Computed values

Compound	Space group	System	Method	Result
Ag3Cu3P2S8	P1	(011) surface	DFT-r2SCAN	surface energy γ 0.23 J/m²
BaZnF4 (barium zinc fluoride)	Cmc21	-	DFT-HSE06	computed direct band gap 7.14 eV